Computed values

CaCu3S3 in No. 148 by r2SCAN+SOC → DOS near EF (about ±0.4 eV) 0.636 states/eV per atom
Ca2Ru2O7 in No. 74, Ru-site Co (site 1 of 2), sublattice concentration 1/8 by BEEF-vdW (remark: doubtful) → DOS near EF (about ±0.4 eV) 0.513 states/eV per atom, electron spin polarization in an energy window around EF -10.65 %, cell spin magnetic moment 1.645 Bohr magnetons, largest atomic spin magnetic moment 1.601 Bohr magnetons
Zr2PdSb3 in No. 115, neutral antisite Zr on the Sb sublattice (5-fold site), 24 atoms/cell by HSE06 → DOS near EF (about ±0.4 eV) 0.456 states/eV per atom
FeGaGe in No. 70, Ge-site Sn, 25% Sn substitution by r2SCAN+rVV10 → DOS near EF (about ±0.4 eV) 0.451 states/eV per atom, electron spin polarization in an energy window around EF -17.70 %, cell spin magnetic moment 6.045 Bohr magnetons, largest atomic spin magnetic moment 1.912 Bohr magnetons
perovskite SrIrO3 in Pnma by PBEsol → DOS near EF (about ±0.4 eV) 0.622 states/eV per atom
Sc4PdNi2Cu in No. 166, neutral antisite Cu on the Sc sublattice (next to 3 Cu, 4 Ni and 1 Pd), 32 atoms/cell by r2SCAN+SOC → DOS near EF (about ±0.4 eV) 0.630 states/eV per atom
SrCaBi6 in No. 123 by LAK (remark: doubtful) → DOS near EF (about ±0.4 eV) 0.521 states/eV per atom
MgZr2Al in No. 123, neutral antisite Al on the Mg sublattice, 36 atoms/cell by r²SCAN → DOS near EF (about ±0.4 eV) 0.716 states/eV per atom
Ca6InO8 in No. 225, neutral O vacancy (5-fold site), 30 atoms/cell by PBEsol → DOS near EF (about ±0.4 eV) 0.000 states/eV per atom
CaCo6As4 in P-6m2, Rh substituting for Co (11-fold site), 1 in 18 by r2SCAN+rVV10 → DOS near EF (about ±0.4 eV) 0.650 states/eV per atom
gold in No. 12 by r²SCAN (remark: doubtful) → DOS near EF (about ±0.4 eV) 0.236 states/eV per atom
L12 Ni3Ge in Pm-3m by optB86b-vdW → DOS near EF (about ±0.4 eV) 0.693 states/eV per atom
Co3PdNi4 in No. 6 by PBEsol → DOS near EF (about ±0.4 eV) 1.208 states/eV per atom, electron spin polarization in an energy window around EF -68.77 %, largest atomic spin magnetic moment 1.796 Bohr magnetons
Zr3IrRhNiAl3 in No. 143, neutral Al vacancy, 27 atoms/cell by TASK → DOS near EF (about ±0.4 eV) 0.496 states/eV per atom
USiS in No. 129, neutral S vacancy, 24 atoms/cell by BEEF-vdW → DOS near EF (about ±0.4 eV) 1.524 states/eV per atom, electron spin polarization in an energy window around EF 66.98 %, cell spin magnetic moment 17.34 Bohr magnetons, largest atomic spin magnetic moment 2.130 Bohr magnetons
Hf6NbC7 in No. 166, neutral N interstitial defect, 42 atoms/cell by r²SCAN → DOS near EF (about ±0.4 eV) 0.216 states/eV per atom
La2Cu3Si in No. 194 by HSEsol → DOS near EF (about ±0.4 eV) 0.324 states/eV per atom
CoAg in No. 187, Ag-site Zn (next to 9 Ag and 3 Co), sublattice concentration 1/27 by r²SCAN (remark: doubtful: the cells may differ in a second way, such as a distortion that only some of them made, so their differences needn't come from the stated change) → DOS near EF (about ±0.4 eV) 0.599 states/eV per atom, electron spin polarization in an energy window around EF -56.05 %, cell spin magnetic moment 51.3 Bohr magnetons, largest atomic spin magnetic moment 2.097 Bohr magnetons
Ag2CuSnS4 in I-4, In substituting for Sn, 1 in 4 by BEEF-vdW → DOS near EF (about ±0.4 eV) 0.645 states/eV per atom
B8 aluminum phosphide, Al-site Bi, sublattice concentration 1/24 by PBEsol → DOS near EF (about ±0.4 eV) 0.207 states/eV per atom
Sr4Ca3Au2 in C2/m, neutral N interstitial, 27-atom cell by HISS → DOS near EF (about ±0.4 eV) 0.648 states/eV per atom
Mg3FeAl9Si5 in No. 157 by BLYP → DOS near EF (about ±0.4 eV) 0.235 states/eV per atom
Nb11PdSe16 in No. 6 by optPBE-vdW → DOS near EF (about ±0.4 eV) 0.434 states/eV per atom
tantalum triselenide in No. 11, Ta-site Pt (site 2 of 2), sublattice concentration 1/8 by r2SCAN+rVV10 → DOS near EF (about ±0.4 eV) 0.274 states/eV per atom